GeSbTe3 (R-3) (carriers: both) was studied in HSE06 hybrid DFT, where its minimum vertical separation between the two highest valence bands near the VBM (HSE06) equals 0.71 eV.
rhombohedral Sn2GeI6 (R-3) (carriers: holes) was studied in HSE06 hybrid DFT, where its minimum vertical separation between the two highest valence bands near the VBM (HSE06) equals 0.30 eV.
hexagonal WMoSe4 (P-6m2) (carriers: holes) was studied in HSE06 hybrid DFT, where its minimum vertical separation between the two highest valence bands near the VBM (HSE06) equals 0.38 eV.
monoclinic ThTeSe2 (P2_1/m) (carriers: both) was studied in HSE06 hybrid DFT, where its minimum vertical separation between the two highest valence bands near the VBM (HSE06) equals 0.40 eV, its electron–hole directional contrast (HSE06) equals 51.8 and its average effective mass of the heavier carrier (HSE06) equals 0.89 m0.
Cd2TeS (P-4m2) (carriers: both) was studied in HSE06 hybrid DFT, where its minimum vertical separation between the two highest valence bands near the VBM (HSE06) equals 0.27 eV and its average effective mass of the heavier carrier (HSE06) equals 0.49 m0.
tetragonal Ba3Mg4Cd2As6 (I4/mmm) (carriers: both) was studied in HSE06 hybrid DFT, where its minimum vertical separation between the two highest valence bands near the VBM (HSE06) equals 0.13 eV, its electron–hole directional contrast (HSE06) equals 57.2 and its average effective mass of the heavier carrier (HSE06) equals 0.55 m0.
In2Se3 (Cmc21) (carriers: both) was studied in HSE06 hybrid DFT, where its minimum vertical separation between the two highest valence bands near the VBM (HSE06) equals 0.13 eV, its electron–hole directional contrast (HSE06) equals 7.0 and its average effective mass of the heavier carrier (HSE06) equals 0.71 m0.
Within HSE06 hybrid DFT, monoclinic TlSbSe2 (C2/c) (carriers: both) is found to have a minimum vertical separation between the two highest valence bands near the VBM (HSE06) of 0.06 eV and a maximum HSE06 carrier effective mass (electron or hole, any direction) of 7.79 m0.
rhombohedral ScInSe2 (R-3m) (carriers: both) was studied in HSE06 hybrid DFT, where its minimum vertical separation between the two highest valence bands near the VBM (HSE06) equals 1.58 eV, its electron–hole directional contrast (HSE06) equals 2.9 and its average effective mass of the heavier carrier (HSE06) equals 0.88 m0.
Within HSE06 hybrid DFT, Ac2Ge2O7 (Fd-3m) (carriers: holes) is found to have a minimum vertical separation between the two highest valence bands near the VBM (HSE06) of 0.27 eV.
Within HSE06 hybrid DFT, monoclinic MgCdZn2Te4 (Cm) (carriers: both) is found to have a minimum vertical separation between the two highest valence bands near the VBM (HSE06) of 0.05 eV and a larger of the conduction- and valence-band DOS effective masses from HSE06 of 0.53 m0.
cubic CsAg (Fm-3m) was studied in HSE06 hybrid DFT (remark: or more), where its minimum vertical separation between the two highest valence bands near the VBM (HSE06) equals 3.00 eV.